Simulation summary

1. Si(001)-(2×1) with H on the surrounding sites and one subsurface As atom right under the reaction site, reaction Ge2H6(g) → GeH3* + GeH3* (dissociative adsorption) at the two atoms of one dimer (bare Si and bare Si), 2.36 nm² supercell: transition-state theory on r2SCAN+rVV10 (remark: this method missed its lab check on barriers) common logarithm of the barrier-crossing frequency per free site, in s⁻¹, from the gas at 1 Torr and 400 °C -0.6, common logarithm of the barrier-crossing frequency per free site, in s⁻¹, from the gas at 1 Torr and 600 °C 0.1, common logarithm of the barrier-crossing frequency per free site, in s⁻¹, from the gas at 1 Torr and 800 °C 0.5, common logarithm of the barrier-crossing frequency per free site, in s⁻¹, from the gas at 1 Torr and 1000 °C 0.9, log10 k_ads→TS (k in s⁻¹) at 400 °C 7.4, log10 k_ads→TS (k in s⁻¹) at 600 °C 8.6
2. α-quartz SiO2(0001) surface with 9.7 geminal OH groups per nm², etch step (*O)2SiF2 + CF4(g) → (*O)SiF3 + *OCF3 (CF4 breaking the Si-O back bond), cell area 1.44 nm²: transition-state theory on HSE06-D3(BJ)//r2SCAN+rVV10 (remark: r2SCAN+rVV10 missed its lab check on barriers; a lower path may exist) log10 of the elementary-step rate per free surface site in s⁻¹ from the gas at p = 1 Torr and T = 25 °C -76.6, log10 of the elementary-step rate per free surface site in s⁻¹ from the gas at p = 1 Torr and T = 250 °C -43.3, log10 of the elementary-step rate per free surface site in s⁻¹ from the gas at p = 1 Torr and T = 600 °C -25.4, log10 of the elementary-step rate constant in s⁻¹ from the adsorbed state at T = 25 °C -67.9
3. H-terminated Ge(111), reaction SiCl4(g) + H* → SiCl3* + HCl(g) (exchange with a surface group; the two bonds swap partners) at a surface Ge atom, 1.25 nm² supercell: transition-state theory on HSE06-D3(BJ)//r2SCAN+rVV10 with a CCSD(T) cluster correction (remark: not checked against measurements) common logarithm of the barrier-crossing frequency per free site, in s⁻¹, from the gas at 1 Torr and 300 °C -17.3, common logarithm of the barrier-crossing frequency per free site, in s⁻¹, from the gas at 1 Torr and 400 °C -14.3, common logarithm of the barrier-crossing frequency per free site, in s⁻¹, from the gas at 1 Torr and 500 °C -12.0, log10 k_ads→TS (k in s⁻¹) at 300 °C -9.1, log10 k_ads→TS (k in s⁻¹) at 400 °C -5.8, log10 k_ads→TS (k in s⁻¹) at 500 °C -3.3
4. Si(110) surface with each topmost Si atom bonded to one F atom, etch step (*Si)(*SiF)2SiF + MeOH(g) → (*Si)(*SiF)2Si(OCH3) + HF(g) (MeOH replacing F), cell area 1.25 nm²: transition-state theory on r2SCAN+rVV10 (remark: this method missed its lab check on barriers) log10 of the elementary-step rate per free surface site in s⁻¹ from the gas at p = 1 Torr and T = 25 °C -9.9, log10 of the elementary-step rate per free surface site in s⁻¹ from the gas at p = 1 Torr and T = 250 °C -5.2, log10 of the elementary-step rate per free surface site in s⁻¹ from the gas at p = 1 Torr and T = 600 °C -2.5, log10 of the elementary-step rate constant in s⁻¹ from the adsorbed state at T = 25 °C -7.2, log10 of the elementary-step rate constant in s⁻¹ from the adsorbed state at T = 250 °C 1.1, log10 of the elementary-step rate constant in s⁻¹ from the adsorbed state at T = 600 °C 5.5
5. bare monoclinic ZrO2(-111), etch step CH3Cl(g) → CH3 (on 1 O) + Cl (on 1 Zr) (CH3Cl breaking its C-Cl bond), 1.33 nm² cell: transition-state theory on RPBE//r2SCAN+rVV10 (remark: not checked against measurements) log10 of the gas-surface reaction rate per open site in s⁻¹ at 1 Torr and 25 °C, gas phase as the initial state -25.0, log10 of the gas-surface reaction rate per open site in s⁻¹ at 1 Torr and 250 °C, gas phase as the initial state -13.5, log10 of the gas-surface reaction rate per open site in s⁻¹ at 1 Torr and 600 °C, gas phase as the initial state -7.2
6. clean Si(001)-(2×1), reaction SiH2Cl2(g) → SiHCl2* + H* (dissociative adsorption) at the two atoms of one dimer (bare Ge and bare Ge), 2.36 nm² supercell: transition-state theory on RPBE//r2SCAN+rVV10 (remark: r2SCAN+rVV10 missed its lab check on barriers) common logarithm of the barrier-crossing frequency per free site, in s⁻¹, from the gas at 1 Torr and 400 °C -4.7, common logarithm of the barrier-crossing frequency per free site, in s⁻¹, from the gas at 1 Torr and 600 °C -3.3, common logarithm of the barrier-crossing frequency per free site, in s⁻¹, from the gas at 1 Torr and 800 °C -2.4, common logarithm of the barrier-crossing frequency per free site, in s⁻¹, from the gas at 1 Torr and 1000 °C -1.7
7. zinc-blende ZnS(110), with one H2S for each top Zn, a third of them split into SH and H, reaction S-H* + MoO2Cl2 → S-MoO2Cl* + HCl (first ligand exchange), 1.22 nm² supercell: transition-state theory on HSE06-D3(BJ)//r2SCAN+rVV10 (remark: r2SCAN+rVV10 missed its lab check on barriers; the reference surface relaxed to a lower form) common logarithm of the barrier-crossing frequency per free site, in s⁻¹, from the gas at 1 Torr and 200 °C 2.6, common logarithm of the barrier-crossing frequency per free site, in s⁻¹, from the gas at 1 Torr and 300 °C 2.2, common logarithm of the barrier-crossing frequency per free site, in s⁻¹, from the gas at 1 Torr and 400 °C 2.0, log10 k_ads→TS (k in s⁻¹) at 100 °C 2.9, log10 k_ads→TS (k in s⁻¹) at 200 °C 5.0, log10 k_ads→TS (k in s⁻¹) at 300 °C 6.4
8. hydroxylated anatase TiO2(001) with 4.7 terminal OH/nm², reaction O-Ti(OiPr)3* + O3 → O-Ti(OiPr)2(OCMe2-OOOH)* (oxidant's insertion; following O-H* + Ti(OiPr)4 → O-Ti(OiPr)3* + iPrOH; the grafted Ti is bonded to one O and one OH of the surface), 1.28 nm² supercell: transition-state theory on rev-vdW-DF2//r2SCAN+rVV10 (remark: not checked against measurements; one determinant describes ozone poorly) common logarithm of the barrier-crossing frequency per free site, in s⁻¹, from the gas at 1 Torr and 200 °C 4.8, common logarithm of the barrier-crossing frequency per free site, in s⁻¹, from the gas at 1 Torr and 300 °C 4.4, common logarithm of the barrier-crossing frequency per free site, in s⁻¹, from the gas at 1 Torr and 400 °C 4.1